Calculations on an H on metal at an O vacancy holding one H (charge +1) in a-InGaZnO4 (low density, 4.75 g/cc) with r2SCAN (remark: such values missed their lab check, which had only other elements; a learned potential made the glass; some sites include a lasting rearrangement of the glass) yield a ²H quadrupole coupling e²qQ/h (C_Q), average magnitude over 23 sites of 0.058 MHz, a min. absolute ²H QCC (C_Q, 23 sites) of 0.028 MHz, a ²H C_Q magnitude (max. of 23 sites) of 0.082 MHz, a 1σ scatter of absolute ²H C_Q values over 23 sites of 0.015 MHz, a size of the quadrupole coupling C_Q of ²H (mean over the 7 sites where it's bonded to 1 In and 1 Ga) of 0.065 MHz and a size of the quadrupole coupling C_Q of ²H (mean over the 3 sites where it's bonded to 1 In and 1 Zn) of 0.056 MHz.